Computed values

SnGe2Si7 in No. 160 by AM05 (remark: doubtful: it includes the strain energy of another functional's geometry) → E_form 0.1 eV atom⁻¹
Sr2MgS3 in P-3m1 by PET-OMat-S (machine-learned potential) → E_form -1.9 eV atom⁻¹
Mg2IrSi2 in P4/mbm by PET-OMAD-S (machine-learned potential) → E_form -0.5 eV atom⁻¹
YBiV2O8 in No. 119 by mBEEF → E_form -2.7 eV atom⁻¹
Y3Ga in No. 221 by DFT (LDA) → E_form -0.3 eV atom⁻¹
HfTiN in No. 129 by DFT-r2SCAN → E_form -1.3 eV atom⁻¹
BaPt3 in R-3m by DFT-PBEsol → E_form -0.6 eV atom⁻¹
Mg2CdZn2Se5 in No. 119 by DFT (LDA) → E_form -0.8 eV atom⁻¹
NaAu2AlF6 in No. 148 by r²SCAN+rVV10 → E_form -2.3 eV atom⁻¹
Ag2AuTlTiTe4 in No. 111 by mBEEF → E_form -0.4 eV atom⁻¹
SrAg2GaGe in No. 107 by vdW-DF-cx → E_form -0.4 eV atom⁻¹
AgZn2InS4 in No. 121 by SevenNet-0 (machine-learned potential) → E_form -0.6 eV atom⁻¹
Rb2MnBr4 in No. 139 by r²SCAN+rVV10 (remark: not the ground state; doubtful: it includes the strain energy of another functional's geometry) → E_form -1.9 eV atom⁻¹
Cu2ZnCl4 in No. 111 by PET-OMAD-S (machine-learned potential) → E_form -0.7 eV atom⁻¹
Mg2CoAg in No. 123 by LAK → E_form 0.2 eV atom⁻¹
Y2PdSn in No. 38 by DFT-r2SCAN → E_form -0.9 eV atom⁻¹
Pt2SSe in No. 115 by DFT-PBEsol → E_form -0.3 eV atom⁻¹
Ti2NP in No. 194 by DFT-PBEsol → E_form -1.6 eV atom⁻¹
Zn3GeAl in No. 186 by SG4 → E_form 0.1 eV atom⁻¹
Ti2IrRh in No. 225 by RPA@r²SCAN → E_form -0.8 eV atom⁻¹
Y5Si2O12 in C2/m by BEEF-vdW (remark: doubtful: it includes the strain energy of another functional's geometry) → E_form -3.3 eV atom⁻¹
FeAsF6 in No. 148 by DFT-r2SCAN (remark: not the ground state) → E_form -2.3 eV atom⁻¹
CsVCl6 in F-43m by DFT-HSE06 → E_form -1.3 eV atom⁻¹
ZrIrAl in P63/mmc by vdW-DF-C09 (remark: doubtful: it includes the strain energy of another functional's geometry) → E_form -0.7 eV atom⁻¹
luzonite-type InGa3N4 by RPA@r²SCAN → E_form -0.4 eV atom⁻¹
Zn2VO4 in No. 227 by DFT (LDA) (remark: doubtful: it includes the strain energy of another functional's geometry) → E_form -2.0 eV atom⁻¹
Ta2Nb3V in No. 166 by DFT-HSE06 → E_form 0.0 eV atom⁻¹
Ti2GaSb3 in No. 115 by DFT-HSE06 (remark: doubtful: it includes the strain energy of another functional's geometry) → E_form -0.4 eV atom⁻¹
LaAu4Zn in No. 216 by r²SCAN+D3(BJ) → E_form -0.4 eV atom⁻¹
MgAgGaTe3 in No. 8 by WC (remark: doubtful: it includes the strain energy of another functional's geometry) → E_form -0.4 eV atom⁻¹
MnFe2Ni3 in P2/m by DFT-PBEsol → E_form 0.0 eV atom⁻¹
WSeTe in No. 6 by DFT (LDA) (remark: doubtful: it includes the strain energy of another functional's geometry) → E_form -0.3 eV atom⁻¹